Simulation summary

At the r²SCAN ΔSCF on r²SCAN+rVV10 geometries level, a surface O atom (bonded to Si, and to Ga of the adsorbate; accepting an H bond from O; 0.4 Å below the adsorbate-free surface's top heavy atom) beside the adsorbed product of the step O-H* + GaEt3 → O-GaEt2* + C2H6 on (101)-oriented α-cristobalite SiO2 with a single-silanol surface concentration of 4.9 × 10¹⁴ cm⁻² (coverage 0.61 per nm²) (remark: its lab check passed, but had no case like this; the product may have lower forms) shows an O 1s core-level binding energy (CLBE, from the surface's pre-adsorption vacuum level, aligned to one measured peak) of 536.37 eV, an O 1s CLS relative to the substrate component of -1.60 eV, an initial-state part of BE(O 1s) − BE(substrate O 1s) of -1.02 eV and a core-hole screening contribution to the O 1s BE shift relative to the substrate signal of -0.58 eV.